Computed values

Formula, Case, Method, Remark, Result
monoclinic ZrO2(010) between TiN(001) electrodes, O atom (bonded to 3 Zr at 2.13 to 2.35 Å and 1 Ti at 2.15 Å; 2.2 Å into the monoclinic ZrO2(010) from the electrode's outer plane) in a stack, r²SCAN, "one small model of the interface; the stack has a lower, rebuilt form; the stack's own moments are left out", "Bader partial charge q of oxygen (ground state) -1.37 e; on-site electron population difference, core-hole state minus ground state, in bands within ~1 eV of E_F -0.01"
"Ca–Ag pair (neutral atoms, isolated)", "ΔE = E_pair − ΣE_atom, lowest electronic state identified", scalar-relativistic ωB97M-V, not checked against measurements, interaction potential at an internuclear distance of 1.2 Å 54.72 eV; interaction potential at an internuclear distance of 1.3 Å 36.36 eV; interaction potential at an internuclear distance of 1.4 Å 24.28 eV; interaction potential at an internuclear distance of 1.5 Å 16.30 eV; interaction potential at an internuclear distance of 1.6 Å 10.89 eV; interaction potential at an internuclear distance of 1.8 Å 4.796 eV
a free-standing (001) film of 6 cation layers cut from tetragonal (P42/nmc) HfO2, "indexed on a 3.6 × 3.6 × 5.2 Å cell, 1×2 cell, bare", r2SCAN+rVV10, not checked against measurements; it may have no barrier to the lower form; only metastable, average metal–oxygen bond distance for surface O bonded to 2 cations 2.02 Å; average Bader charge on surface O atoms bonded to 2 cations -1.26 e; average metal–oxygen bond distance for surface O bonded to 4 cations 2.24 Å; average Bader charge on surface O atoms bonded to 4 cations -1.33 e
bare Cu(111), "ordered monolayer of the phosphonic acid C18H39O3P (R-PO(OH)2 → RPO3* + H2, R = octadecyl), 4.55 molecules per nm², 1 per cell", BEEF-vdW on rev-vdW-DF2 geometries, not checked against measurements, energy of reaction per attached molecule starting from the unfunctionalised substrate and the gas (negative if downhill) -1.32 eV; work function of the bare surface 4.98 eV
Si36O75H6 model of amorphous SiO2 with a 1:6 OH-to-Si ratio, "one Ne atom, at the bottleneck of one cell, in a ring of 13 Si and 13 O atoms, centered 1.86 Å from the nearest atom of the unperturbed glass, shortest contact Ne–H 2.26 Å", r2SCAN on r2SCAN+rVV10 geometries, "not checked against measurements; the glass is a bond-switching model; the top is approximate, as no saddle converged", "activation energy for permeation, from the gas phase to the top of the easiest path through the glass 0.40 eV; percolation barrier for diffusion through the glass, measured from the deepest site 0.48 eV"
amorphous In-Ga-Zn-O (In:Ga:Zn = 4:1:1), "Ga atom (bonded to 5 O; 3.44 Å from the defect) at interstitial H (charge +1; as a hydroxyl; nearest metals In at 2.7 Å, In at 2.8 Å, In at 2.9 Å, In at 3.0 Å and In at 3.1 Å)", r²SCAN, such values missed their lab check; a learned potential made the glass; includes a lasting rearrangement of the glass, C_Q(⁷¹Ga) 15.2 MHz; EFG asymmetry parameter η 0.30
Ru(0001) (clean surface), "reaction Ru(chd)(CO)3 → Ru(chd)(CO)2* + CO* (Ru(chd)(CO)3 = tricarbonyl(1,3-cyclohexadiene)ruthenium) at a full inhibitor layer of trimethoxy(propyl)silane (bound by Si(nPr)(OMe)3 → SiC6H15O3* + ½ H2; 1.9 per nm²), less one molecule per cell,, 1.57 nm² supercell, gas pressure 10 Pa", transition-state theory on optB88-vdW//r2SCAN+rVV10, not checked against measurements; an unconfirmed saddle; with estimated vibrations, "decadic logarithm of the reverse reaction rate constant, k in s⁻¹, at 250 °C 8.5; log10 of the probability of reaction per gas-surface collision at 250 °C 0.0"
aqueous-phase reaction in which H2O2 oxidizes the Si-H bond of a Si(SiH3)(SnH3)(OH)-H cluster used to model SiGeSn, "microsolvated by 3 additional waters, 1 mol/L etchant, concerted oxidation", B3LYP-D4/C-PCM, "this method missed its lab check; B3LYP-D4 and ωB97M-V disagree, so the saddle may be misplaced; a lower path may exist", free energy difference at 25 °C between the two points that fix the ωB97M-V barrier (upper minus lower) 113.9 kJ/mol